Computed values

RuNa₂I₆ in R3̄, no. 148 by r2SCAN+rVV10 → magnetic moment 0.22 Bohr magnetons per atom
CoCu₂Ba₂O₂Se₂ in I4/mmm, no. 139 by DFT (PBEsol) → magnetic moment 0.23 Bohr magnetons per atom
YTiBr2Cl4 in P1 by BEEF-vdW → magnetic moment 0.12 Bohr magnetons per atom
VAu5 in P2/m, +1.5% biaxial strain in the (001) plane by PBEsol+SOC → magnetic moment 0.00 Bohr magnetons per atom
Al₃AuFeMn in I4/mmm, no. 139 by PBEsol+SOC → magnetic moment 0.34 Bohr magnetons per atom
VSeBr in P2₁/m, no. 11, P = 4 GPa by rVV10 (remark: doubtful: it relaxed to a cell whose proportions differ from the given one's by over 8%) → magnetic moment 0.04 Bohr magnetons per atom
SrCuCl4 in I4/mcm by DFT-LDA (remark: not the ground state) → magnetic moment 0.00 Bohr magnetons per atom
Ni₈Pd in I4/mmm, no. 139 by DFT (r2SCAN) → magnetic moment 0.72 Bohr magnetons per atom
InPdTi in Cmcm, no. 63, constrained to the HfPdIn lattice by r2SCAN+D3(BJ)-ATM → magnetic moment 0.24 Bohr magnetons per atom
Mg3Mn2HgSe6 in P3m1, on the lattice of Mg3Mn2HgS6 by DFT (r2SCAN) → magnetic moment 0.83 Bohr magnetons per atom
MnCd₂I₅Cl in Cm, no. 8, uniaxial [100] strain of -3% by rVV10 → magnetic moment 0.56 Bohr magnetons per atom
Pt₈CuMn in P4/m, no. 83 by DFT (PBEsol) (remark: not the ground state) → magnetic moment 0.43 Bohr magnetons per atom